We ran transition-state theory on PBEsol on an isolated Ni adatom at the A step of stepped Rh(111) (square microfacet) (remark: the same calculation in r2SCAN+rVV10 missed its lab check on barriers; the prefactor is assumed, and may be tenfold off) and found that its rate per path of descending the step by exchange (25 °C) is 71 s⁻¹, its rate per path of descending the step by exchange (100 °C) is 9400 s⁻¹, its rate per path of descending the step by exchange (250 °C) is 2.4e+06 s⁻¹ and its rate per path of descending the step by exchange (400 °C) is 5.3e+07 s⁻¹.
We ran transition-state theory on r²SCAN+rVV10 with RPBE's prefactor on a single Ag adatom at a close-packed step of fcc Co(100) (remark: this method missed its lab check on barriers; the prefactor is assumed, and may be tenfold off) and found that its rate per path of descending the step by exchange (25 °C) is 0.0014 s⁻¹, its rate per path of descending the step by exchange (100 °C) is 1.5 s⁻¹, its rate per path of descending the step by exchange (250 °C) is 4300 s⁻¹ and its rate per path of descending the step by exchange (400 °C) is 350000 s⁻¹.
We ran transition-state theory on RPBE with r²SCAN+rVV10's prefactor on a lone Mg adatom at an A-type step edge on the Mg(0001) surface (remark: the same calculation in r2SCAN+rVV10 missed its lab check on barriers; the prefactor is assumed, and may be tenfold off; only a scale, as the barrier is under 3 kT) and found that its rate per path of descending the step by exchange (25 °C) is 8.9e+11 s⁻¹, its rate per path of descending the step by exchange (100 °C) is 9.3e+11 s⁻¹, its rate per path of descending the step by exchange (250 °C) is 9.8e+11 s⁻¹ and its rate per path of descending the step by exchange (400 °C) is 1e+12 s⁻¹.
We ran transition-state theory on r²SCAN+rVV10 on Al/Al(111), single adatom at a B-type step with alternating Al and Ge edge atoms (remark: this method missed its lab check on barriers; the adatom is metastable, as it's lower once it enters or rearranges the surface; the added element's arrangement is assumed; the prefactor is assumed, and may be tenfold off; only a scale, as the barrier is under 3 kT) and found that its rate per path of descending the step by exchange (25 °C) is 1.8e+12 s⁻¹, its rate per path of descending the step by exchange (100 °C) is 2.2e+12 s⁻¹, its rate per path of descending the step by exchange (250 °C) is 2.6e+12 s⁻¹ and its rate per path of descending the step by exchange (400 °C) is 2.9e+12 s⁻¹.
When an individual Zn adatom at the Ag(111) B-step with triangular microfacets is calculated with transition-state theory on r²SCAN+rVV10 (remark: this method missed its lab check on barriers; the prefactor is assumed, and may be tenfold off; only a scale, as the barrier is under 3 kT), the rate per path of descending the step by exchange (100 °C) is 8.5e+10 s⁻¹, the rate per path of descending the step by exchange (250 °C) is 2e+11 s⁻¹ and the rate per path of descending the step by exchange (400 °C) is 3.2e+11 s⁻¹.
We ran transition-state theory on RPBE with r²SCAN+rVV10's prefactor on a single Sn adatom at a B step (with a triangular microfacet) of Cu(111) (remark: the same calculation in r2SCAN+rVV10 missed its lab check on barriers; the prefactor is assumed, and may be tenfold off; only a scale, as the barrier is under 3 kT) and found that its rate per path of descending the step by exchange (25 °C) is 5.7e+10 s⁻¹, its rate per path of descending the step by exchange (100 °C) is 1e+11 s⁻¹, its rate per path of descending the step by exchange (250 °C) is 2.1e+11 s⁻¹ and its rate per path of descending the step by exchange (400 °C) is 3e+11 s⁻¹.
We ran transition-state theory on RPBE with r²SCAN+rVV10's prefactor on an isolated Zn adatom at the A step of stepped Au(111) (square microfacet) (remark: the same calculation in r2SCAN+rVV10 missed its lab check on barriers; the prefactor is assumed, and may be tenfold off; only a scale, as the barrier is under 3 kT) and found that its rate per path of descending the step by exchange (25 °C) is 1.9e+11 s⁻¹, its rate per path of descending the step by exchange (100 °C) is 3e+11 s⁻¹, its rate per path of descending the step by exchange (250 °C) is 5.1e+11 s⁻¹ and its rate per path of descending the step by exchange (400 °C) is 6.8e+11 s⁻¹.
We ran transition-state theory on r²SCAN+rVV10 with PBEsol's prefactor on an isolated Rh adatom at the A step of stepped Hf(0001) (square microfacet) (remark: this method missed its lab check on barriers; the slab's magnetism may be an artefact; the prefactor is assumed, and may be tenfold off) and found that its rate per path of descending the step by exchange (25 °C) is 0.040 s⁻¹, its rate per path of descending the step by exchange (100 °C) is 25 s⁻¹, its rate per path of descending the step by exchange (250 °C) is 38000 s⁻¹ and its rate per path of descending the step by exchange (400 °C) is 2.2e+06 s⁻¹.
When an isolated Ag adatom at the A step of stepped Pd(111) (square microfacet) is calculated with transition-state theory on PBEsol (remark: the same calculation in r2SCAN+rVV10 missed its lab check on barriers; the prefactor is assumed, and may be tenfold off), the rate per path of descending the step by exchange (25 °C) is 3.6 s⁻¹, the rate per path of descending the step by exchange (100 °C) is 780 s⁻¹, the rate per path of descending the step by exchange (250 °C) is 350000 s⁻¹ and the rate per path of descending the step by exchange (400 °C) is 1e+07 s⁻¹.
We ran transition-state theory on r²SCAN+rVV10 with PBEsol's prefactor on an individual Ni adatom at the Zr(0001) B-step with triangular microfacets (remark: this method missed its lab check on barriers; the adatom is metastable, as it's lower once it enters or rearranges the surface; the slab's magnetism may be an artefact; the prefactor is assumed, and may be tenfold off) and found that its rate per path of descending the step by exchange (25 °C) is 2.4e+07 s⁻¹, its rate per path of descending the step by exchange (100 °C) is 2.6e+08 s⁻¹, its rate per path of descending the step by exchange (250 °C) is 4e+09 s⁻¹ and its rate per path of descending the step by exchange (400 °C) is 1.8e+10 s⁻¹.
We ran transition-state theory on r²SCAN+rVV10 with PBEsol's prefactor on Sb/V(110), single adatom at a close-packed step (remark: this method missed its lab check on barriers; the prefactor is assumed, and may be tenfold off) and found that its rate per path of descending the step by exchange (25 °C) is 3.1e+08 s⁻¹, its rate per path of descending the step by exchange (100 °C) is 1.7e+09 s⁻¹, its rate per path of descending the step by exchange (250 °C) is 1.2e+10 s⁻¹ and its rate per path of descending the step by exchange (400 °C) is 3.5e+10 s⁻¹.
We ran transition-state theory on RPBE with r²SCAN+rVV10's prefactor on Ir/Ir(111), single adatom at a B-type step with alternating Ir and Sn edge atoms (remark: the same calculation in r2SCAN+rVV10 missed its lab check on barriers; the adatom is metastable, as it's lower once it enters or rearranges the surface; the added element's arrangement is assumed; the prefactor is assumed, and may be tenfold off) and found that its rate per path of descending the step by exchange (25 °C) is 520000 s⁻¹, its rate per path of descending the step by exchange (100 °C) is 1.1e+07 s⁻¹, its rate per path of descending the step by exchange (250 °C) is 3.7e+08 s⁻¹ and its rate per path of descending the step by exchange (400 °C) is 2.5e+09 s⁻¹.
We ran transition-state theory on PBEsol on an isolated Cu adatom at the A step of stepped Ti(0001) (square microfacet) (remark: the same calculation in r2SCAN+rVV10 missed its lab check on barriers; the prefactor is assumed, and may be tenfold off) and found that its rate per path of descending the step by exchange (25 °C) is 2.3e+07 s⁻¹, its rate per path of descending the step by exchange (100 °C) is 2.3e+08 s⁻¹, its rate per path of descending the step by exchange (250 °C) is 3.2e+09 s⁻¹ and its rate per path of descending the step by exchange (400 °C) is 1.4e+10 s⁻¹.
We ran transition-state theory on RPBE with PBEsol's prefactor on an individual Pd adatom at the Pt(111) B-step with triangular microfacets (remark: the same calculation in r2SCAN+rVV10 missed its lab check on barriers; the program warned about an electronic state; the prefactor is assumed, and may be tenfold off) and found that its rate per path of descending the step by exchange (25 °C) is 0.0086 s⁻¹, its rate per path of descending the step by exchange (100 °C) is 6.7 s⁻¹, its rate per path of descending the step by exchange (250 °C) is 13000 s⁻¹ and its rate per path of descending the step by exchange (400 °C) is 880000 s⁻¹.
We ran transition-state theory on PBEsol on In/Ta(110), single adatom at a close-packed step (remark: the same calculation in r2SCAN+rVV10 missed its lab check on barriers; the prefactor is assumed, and may be tenfold off) and found that its rate per path of descending the step by exchange (25 °C) is 0.12 s⁻¹, its rate per path of descending the step by exchange (100 °C) is 52 s⁻¹, its rate per path of descending the step by exchange (250 °C) is 50000 s⁻¹ and its rate per path of descending the step by exchange (400 °C) is 2.3e+06 s⁻¹.